Simulation summary

* AcBi₃S₆ (P2₁/m): HSE06 hybrid DFT calculated least direct gap 2.04 eV
* ScB₃O₆ (Ibam): HSE06 hybrid DFT calculated band gap 5.86 eV
* pyrite-type RuS₂: G₀W₀@HSE06 least direct gap by G0W0 from HSE06 1.72 eV, excess of the least direct gap over the band gap by G0W0 from HSE06 0.32 eV [experiment: smallest direct gap = 1.85 eV]
* Sc₆FeAs₂ (P6̄2m): DFT (PBEsol) energy of formation -0.75 eV per atom
* Sr₅Bi₂Se₂S₆ (P3̄m1): a photovoltaic cell's simulation (drift-diffusion, with HSE06's gap and AMSET on r²SCAN's bands) cell efficiency in sunlight 2.24 %, fill factor in sunlight 50 %, short-circuit current per watt in sunlight 249 mA/W, open-circuit voltage in sunlight 0.18 V
* Ti₂ZnAl (P4/mmm), (110)-oriented surface: r2SCAN meta-GGA work function 3.96 eV
* Lu6Ni2Sn (Immm), (011) surface, no spin: DFT (PBEsol) surface energy 1.35 J/m²
* Mn₅Al₂B₂ (Cmce): r2SCAN meta-GGA bulk modulus 123 GPa
* RbGaSn (P63/mmc): r²SCAN+rVV10 relative energy of the half-Heusler form 311 meV per atom
* Hg₃Al₂Se₆ (R3): r2SCAN meta-GGA density 6.12 g/cm³, energy above competing phases 42 meV/atom, cohesive energy 2.74 eV/atom
* Zr₃Ti₂Si₃ (P6₃/mcm): r2SCAN meta-GGA bulk modulus 139 GPa
* orthorhombic CsMgH₃: r2SCAN meta-GGA volume 17.3 Å³ per atom
* Ag₂HgGeSe₄ (P1): r²SCAN+rVV10 volume 25.3 Å³ per atom
* CNS2F5 (P-1), (131) surface: r²SCAN+rVV10 surface energy 0.13 J/m²
* Mn₃N (P6₃22): r2SCAN meta-GGA density 6.29 g/cm³, energy above competing phases 45 meV/atom, cohesive energy 3.95 eV/atom, states at Fermi level 0.46 per eV per atom
* Cu3MoSe4 (P-43m): r2SCAN meta-GGA largest atomic moment 0.65 μB, magnetisation 0.07 T, size of the spin polarisation at Fermi level 100 %, lead of parallel spins over the best other order 10 meV per magnetic atom